## NiAl (No. 221), bound Br–vacancy pair, with the vacancy on the Al site,
r²SCAN+rVV10 on rescaled r²SCAN geometries results
remark: not checked against measurements; the small cell strains the interstitial, raising its energy; the lone vacancy reconstructs, with one Ni atom moved from its own site to a site of Al
log10 of the vacancy-to-host-atom ratio at which half of the bromine is trapped at 100 °C: -76.1
log10 of the vacancy-to-host-atom ratio at which half of the bromine is trapped at 400 °C: -41.9
log10 of the vacancy-to-host-atom ratio at which half of the bromine is trapped at 800 °C: -26.1

## ZrO2 (Pca21), Ru on Zr's site, with the pure elements as reservoirs
HSE06 results
remark: a hybrid suits this metal reservoir poorly; not checked against measurements
formation energy with the Fermi level at midgap: 8.76 eV
favoured charge state with the Fermi energy at the middle of the band gap: -1 e
defect formation energy at the valence band maximum (q = +3): 5.86 eV
defect formation energy at the valence band maximum (q = +2): 6.00 eV
defect formation energy at the valence band maximum (q = +1): 6.82 eV
defect formation energy at the valence band maximum (q = 0): 8.80 eV

## gas-phase ion-pair formation e⁻ + Zn(NHMe) → Zn⁺ + NHMe⁻ + e⁻
ωB97M-V//ωB97X-D3(BJ) results
remark: not checked against measurements
thermodynamic threshold energy at 0 K: 9.65 eV

## gas-phase reaction IrCl(PF3)2 + NH3 → Ir(NH2)(PF3)2 + HCl
CCSD(T)//PBE0-D3(BJ) results
remark: not checked against measurements
enthalpy change of the reaction at 298 K: 52.5 kJ/mol

## reduced-density amorphous InGaZnO4 (ρ = 5.53 g cm⁻³), O atom (bonded to 3 Ga; 2.73 Å from the defect) at an O vacancy holding two H (charge +2; as one H on metal and a hydroxyl; the missing O was bonded to 1 In and 2 Ga; nearest metals Ga at 1.7 Å, In at 2.2 Å, Ga at 2.5 Å, Zn at 3.0 Å and Ga at 3.5 Å)
r²SCAN results
remark: such values missed their lab check; a learned potential made the glass
¹⁷O quadrupolar coupling constant C_Q: 4.86 MHz
electric field gradient asymmetry parameter: 0.16

## Sc-terminated ScSi(010) surface with one Sc atom at 2.6 Å depth replaced by Ti, axes c < a < b
r²SCAN+rVV10 on rescaled rev-vdW-DF2 geometries results
remark: the same calculation in rev-vdW-DF2 missed its lab check on pure metals
substitution energy E_sub (Ti on the Sc site, elemental solid reference states): 0.51 eV
energy of the impurity at this site relative to the same kind of site 4.8 Å deep (negative means more stable here): 0.00 eV

## BPSG (Si28B6P4O75 model, Si:B:P = 14:3:2), reaction Si-O + H2 → Si-H + H-O of one molecule with one Si-O bond, at one 1.6 Å bond picked for a low transition state, with the attacked Si bonded to 4 O, and the leaving O to 2 Si at an angle of 149° to the bond
r²SCAN+rVV10 results
remark: the glass is a bond-switching model
ΔZPE of the pre-reaction complex (vs. free molecule + bare glass): 0.13 eV
change in zero-point energy on reaction (from the free molecule and the empty glass): 0.25 eV

## monoclinic P21/c Hf0.5Zr0.5O2 with 6.25% cation-site Sc doping and 1.56% of O sites vacant for charge compensation, clamped to the polar phase's (111) plane at -1% biaxial strain, in its own lowest orientation, one quasi-random Hf15Zr15Sc2O63 cell
r²SCAN results
remark: not checked against measurements; the monoclinic phase is strongly distorted
min(apc, bpc, cpc): 5.070 Å
middle pseudocubic lattice parameter: 5.175 Å
maximum pseudocubic lattice parameter: 5.374 Å

## splitting of SiF2N(CH3)2* into N(CH3)2* and SiF2* on the NiSi2(111) surface with silicon as the outermost layer
harmonic transition-state theory on RPBE//rev-vdW-DF2 results
log10(kf/s⁻¹) at 200 °C: 7.3
log10(kf/s⁻¹) at 300 °C: 8.3
log10(kf/s⁻¹) at 400 °C: 9.1
base-10 logarithm of the per-site reverse rate constant in s⁻¹ at 300 °C and unit coverages: 7.3

## Si22C22O33H66 supercell representing low-k OSG (SiCOH) with one terminal methyl per Si, reaction Si-CH3 + H2 → Si-H + CH4 of one molecule with one Si-CH3 bond, at one 1.85 Å bond picked as typical, with the attacked Si bonded to 3 O and 1 C, and the leaving C to 3 H and 1 Si at angles of 110°, 111° and 112° to the bond
r²SCAN on r²SCAN+rVV10 geometries results
remark: the same calculation in r2SCAN+rVV10 missed its lab check on reaction energies; the glass is a bond-switching model
final-state energy relative to the free reactant molecule and pristine glass (by-product in the gas phase, negative if exoergic): -0.22 eV

## the reaction SiCl2CH3* → CH3* + SiCl2* on Mo(110)
rev-vdW-DF2 results
remark: not checked against measurements
reaction energy relative to isolated adsorbed species, without coadsorbate interactions: 0.00 eV

## amorphous Al2O3 with 7.2 OH per nm², band of the symmetric Si-C stretch of CH3 bonded to Si (mixed with the motion of the slab's own bonds; rock of CH3 bonded to Si; one mode per cell) at the reacting site after the step O-H* + SiMe3(NMe2) → O-SiMe3* + HNMe2, 1.1 nm² cell
r²SCAN+rVV10 results
remark: one small patch, and a learned potential made the glass; the product may have lower forms
mean length of the bonds involved in the stretch: 1.873 Å
axial component of the bond's Cartesian interatomic force constant: 14.4 eV/Å²
contrib. of named motion to band: 40 %

## clean Ru(0001) surface, bis(ethylcyclopentadienyl)ruthenium adsorbed on a full inhibitor layer of diethyl sulfide (bound by Et2S → C2H5S* + C2H5*; 2.5 per nm²), less one molecule per cell,, 1.57 nm² cell
r²SCAN+rVV10 results
remark: not checked against measurements; the inhibitors move aside, over an unknown barrier
E_ads of the molecule (negative = bound): -1.01 eV

## antipolar orthorhombic (Pbca) HfO2 with Nd on 6.25% of the cation sites and compensating vacancies on 1.56% of the O sites, stress-free, one quasi-random Hf30Nd2O63 cell
LDA results
remark: not checked against measurements
min(apc, bpc, cpc): 4.992 Å
middle pseudocubic lattice parameter: 5.037 Å
maximum pseudocubic lattice parameter: 5.198 Å

## *SiH3Cl → *SiH2Cl + *H on Mo5Si3(110) (Si-terminated)
RPBE//rev-vdW-DF2 results
remark: not checked against measurements
reaction energy relative to isolated adsorbed species, without coadsorbate interactions: -0.73 eV

## aqueous cleavage of the Si-O bond of Si(OH)3-OH by HF2⁻ with NH4⁺, 3 further explicit waters, etchant at 1 mol/L, its parts already together, associative path
ωB97M-V/C-PCM//B3LYP-D4 results
remark: this method missed its lab check
G(reactant complex) − G(separated reactants) at 25 °C: 11.6 kJ/mol
free energy of TS1 (Si–F formation with H transfer) relative to the isolated reactants at 25 °C: 48.8 kJ/mol
free energy of intermediate 1 (adduct) at 25 °C with respect to the separated reactants: 41.5 kJ/mol
free energy of intermediate 2 (an adduct) with respect to the isolated reactants at 25 °C: 26.2 kJ/mol
ΔG‡ for Si-O bond cleavage via TS3 measured from the separated reactants at 25 °C: 32.9 kJ/mol
ΔG of the product complex vs. separated reactants (25 °C): -1.8 kJ/mol

## HfF4(100) slab with one more HfF4 unit, reaction HfCl3* + F* → HfFCl3(g) at the added Hf atom (originally bonded to 6 F), 1.52 nm² cell
RPBE//r²SCAN+rVV10 results
remark: not checked against measurements
energy cost of releasing the etch product from the surface into the gas phase: -0.49 eV

## bond scission of adsorbed CF2O that gives CF2* and O* on rhodium (211)
rev-vdW-DF2 results
remark: this method missed its lab check
barrier height from the adsorbed reactant to the transition state: 0.87 eV
transition-state energy referenced to the vapour-phase reactant: 0.00 eV

## gas-phase dissociation SnMe(OH) → Sn(OH) + CH3
r²SCAN-D4//ωB97X-D3(BJ) results
remark: not checked against measurements
bond dissociation energy (BDE) at 0 K: 2.27 eV

## interstitial O in a stack of amorphous HfO2 between W(110) electrodes, 1.2 Å from the electrode's outer plane at interface 1, 8.8×10¹³ per cm²
r²SCAN results
remark: one site in one model; includes a wider rearrangement of the stack; only its sign was checked against measurements
change in electron barrier height, ΔΦB,n (positive = higher EWF): 0.03 eV

## gaseous SiOI⁺, cation of: iodooxosilicon
ωB97M-V//ωB97X-D3(BJ) results
multiplicity of the most stable spin state: 1

## amorphous multicomponent oxide with In, Ga and Zn cations in a mole ratio of 1:4:1, O atom (bonded to 3 Ga; 2.85 Å from the defect) at an O vacancy (charge +2; the missing O was bonded to 3 Ga; nearest metals Ga at 2.0 Å, Ga at 2.1 Å, Ga at 2.2 Å, Ga at 2.9 Å and Ga at 3.5 Å)
LAK on r²SCAN geometries results
remark: such values missed their lab check; a learned potential made the glass; includes a lasting rearrangement of the glass
¹⁷O quadrupolar coupling constant C_Q: 4.88 MHz

## clean Cu(111) surface, reaction SiPh(OMe)3 → C9H13O3Si* + H* (by C-H scission; SiPh(OMe)3 = trimethoxy(phenyl)silane), 1.48 nm² cell, gas at 10 Pa
transition-state theory on r²SCAN+rVV10 results
remark: this method missed its lab check on sticking probabilities; assumes that the H is carried off
log10(net TOF / s⁻¹) at 150 °C, without competing reactions: -4.2
log10(net TOF / s⁻¹) at 250 °C, without competing reactions: -1.7
log10(net TOF / s⁻¹) at 350 °C, without competing reactions: -1.7
log10(net TOF / s⁻¹) at 450 °C, without competing reactions: -1.8

## NO adsorbed on bare Ti(0001), coverage 0.84 per nm², reacted: split into N (on Ti) and O (on Ti), 1 N-O bond opened
r²SCAN+rVV10 results
remark: this method missed its lab check; the slab's magnetism is unchecked; the slab's magnetism is probably much exaggerated; other products may be lower
reactive adsorption energy relative to the gas-phase molecule (negative = exothermic): -10.09 eV